We ran PBE+D3 on AlGaNP in #156 (remark: doubtful: it includes the strain energy of another functional's geometry) and found that its formation energy per atom is -0.5 eV per atom.

When ordered Sn0.2Si0.8C in #156 is calculated with PBE+D3 (remark: doubtful: it includes the strain energy of another functional's geometry), the formation energy per atom is 0.1 eV per atom.

We ran revPBE on Co2IrRuSi8 in #65 (remark: doubtful: it includes the strain energy of another functional's geometry) and found that its formation energy per atom is -0.3 eV per atom.

We ran MACE-MPA-0 (machine-learned potential) on Fe3Ni4Pt in #139 and found that its formation energy per atom is -0.1 eV per atom.

When tetragonal O3SrTi in #140 is calculated with r²SCAN+D3(BJ)-ATM, the formation energy per atom is -3.5 eV per atom. Measurements on O3SrTi (cubic, Pm-3m) find a formation enthalpy of -1684 kJ/mol.

We ran DFT (PBE) on VTaC2 in P4/mmm and found that its formation energy per atom is -0.5 eV per atom.

When ordered Ge0.5Sn0.5O2 in #65 is calculated with DFT (PBEsol) (remark: doubtful: it includes the strain energy of another functional's geometry), the formation energy per atom is -1.7 eV per atom.

When S2Sn in #227 is calculated with DFT (PBE), the formation energy per atom is -0.4 eV per atom. In experiments on S2Sn (P-3m1), the formation enthalpy is -153.55 kJ/mol, or -0.53049 eV/atom (298 K).